Crystal & Space group & Case & Theory & Remark & Result \\
\hline
AgGaSnS4 & I-4, #82 & - & r²SCAN+rVV10 & - & vibrational free energy at 50 K 36 meV/atom; vibrational free energy at 100 K 32 meV/atom; vibrational free energy at 200 K 12 meV/atom; vibrational free energy at 298 K -18 meV/atom; vibrational free energy at 600 K -150 meV/atom; vibrational free energy at 1000 K -384 meV/atom \\
rhombohedral perovskite BiAlO3 & - & - & r²SCAN & - & slope of the CB edge energy vs. temperature at T = 300 K in a fixed cell -0.17 meV/K; zero-point renormalization of the conduction band minimum at fixed lattice parameters -142 meV; conduction band edge shift at 300 K (fixed lattice) -166 meV \\
CaMg(TeO3)2 & C2/c, #15 & - & r²SCAN & - & mean Ca on-site force constant 142 N/m; mean Mg on-site force constant 185 N/m; mean Te on-site force constant 511 N/m; mean O on-site force constant 213 N/m \\
Bi2Fe4O9 & Pbam & - & r²SCAN+U and PBEsol+U & - & highest polar LO phonon frequency 831 cm-1 \\
Sc2AlMoO6 & R3, #146 & - & r²SCAN+U and HSE06 & - & ion-clamped dielectric constant 4.38; vibrational part of the static dielectric constant 9.84; index of refraction 2.09; birefringence magnitude 0.060; reflectivity below the band gap 0.125; high-frequency polarizability α∞ 13.7 Å³ per formula unit \\
Ge2O3 & R-3, #148 & p-type carriers & HSE06 + spin-orbit coupling & - & max. power factor/τ (T = 300 K) 3.4 ×10¹⁰ W/(m K² s); max. power factor/τ (T = 600 K) 12 ×10¹⁰ W/(m K² s); max. power factor/τ (T = 900 K) 28 ×10¹⁰ W/(m K² s) \\
BeCN2 & Cm, #8 & - & HSE & - & ion-clamped dielectric constant 3.94; index of refraction 1.98; birefringence magnitude 0.569; reflectivity below the band gap 0.109; high-frequency polarizability α∞ 4.19 Å³ per formula unit \\
ordered YInSe0.5S1.5 & P3m1, #156 & - & r²SCAN+rVV10 & without LO-TO splitting & highest-frequency Γ mode without LO–TO splitting 298 cm-1 \\